{"compound": "Ti3Sn2O10", "space_group": "Cmm2", "method": "DFT (r2SCAN)", "cell volume per atom [Å³ per atom]": 11.1}
{"compound": "monoclinic Ti6In2O", "space_group": "#12", "method": "DFT (r2SCAN)", "cell volume per atom [Å³ per atom]": 16.3}
{"compound": "tetragonal AgFe2GaTe4", "space_group": "#121", "method": "r2SCAN+rVV10", "formation energy per atom [eV per atom]": -0.12}
{"compound": "K2S2", "space_group": "P-62m", "method": "AFQMC on cohesion (with the RPA's size correction)", "AFQMC cohesive energy [eV per atom]": 3.063, "proportion of the cohesion energy arising from correlation effects [%]": 40}
{"compound": "monoclinic Ca2FeRhO6", "space_group": "#14", "system": "double counting: fixed, bands: pbesol, kelvin: 600", "method": "PBEsol+DMFT at 600 K with a fixed double counting, paramagnetic", "charge gap of the paramagnetic DMFT solution [eV]": 0.0, "maximum persistent local magnetic moment along one axis in the paramagnetic state (DMFT) [μB]": 3.19, "max. local √⟨m_z²⟩ (DMFT) [μB]": 3.42}
{"compound": "CrAsO4", "space_group": "Pnma", "method": "r2SCAN+U", "calculated lowest direct bandgap [eV]": 2.43, "calculated SOC-corrected band gap [eV]": 2.35}
{"compound": "orthorhombic Ti6Fe5Rh", "space_group": "#65", "method": "DFT (r2SCAN)", "net spin moment [Bohr magnetons per atom]": 0.10}
{"compound": "cubic MgRh2Sn(110)", "space_group": "#225", "method": "DFT (r2SCAN)", "surface energy per unit area [J/m^2]": 1.37}